| compound | space group | method | remark | result |
|---|---|---|---|---|
| Ba8Pt5 | Amm2 | DFT (r2SCAN) | - | electron occupation of the 5p subshell per barium atom 6.0; barycentre of the filled part of the Ba 5p band referenced to the Fermi energy -14.10 eV; electron occupation of the 5d subshell per platinum atom 9.5; barycentre of the filled part of the Pt 5d band referenced to the Fermi energy -2.75 eV |
| In3PTe3 | Pmn21 | r²SCAN+rVV10 | - | ratio of bulk modulus to shear modulus 1.90; P-wave velocity VP 3.27 km/s; transverse sound velocity 1.82 km/s; average sound speed v_avg 2.03 km/s; characteristic Debye temperature Θ 189 K; κL,min 0.38 W/(m·K) |
| Se5Tb2Zr | Pnma | DFT (r2SCAN) | - | VB1–VB2 splitting 0.13 eV |
| La2O5Sr2 | Cmce | DFT (r2SCAN) | - | principal EFG component Vzz at the Sr site -11.1 ×10²¹ V/m²; electric field gradient asymmetry η at the strontium nucleus 0.90; unsigned quadrupole coupling constant (QCC) of Sr 82.2 MHz; highest NQR transition frequency for Sr 12.8 MHz; principal EFG component Vzz at the La site -4.52 ×10²¹ V/m²; electric field gradient asymmetry η at the lanthanum nucleus 0.02 |
| Ca2In3Pd2 | C2/m | DFT (r2SCAN) | - | bulk resistivity times mean free path along the axis where the product is largest 27.1 ×10⁻¹⁶ Ω m² |
| C9H10CeNO12 | P-1 | r²SCAN+rVV10 | - | heat of formation -1.07 eV/atom |
| Mg2Rh | I4/mmm | DFT (r2SCAN) | metallic, and in good metals electrons carry most of the heat | carrier thermal conductivity at 300 K according to the Wiedemann–Franz law 120 W/(m·K); ratio of bulk modulus to shear modulus 1.53; P-wave velocity VP 5.20 km/s; transverse sound velocity 3.08 km/s; average sound speed v_avg 3.41 km/s; characteristic Debye temperature Θ 395 K; κL,min 0.96 W/(m·K) |
| Ag4FO | P2/m | hybrid DFT (HSE06) | - | calculated band gap 0.00 eV |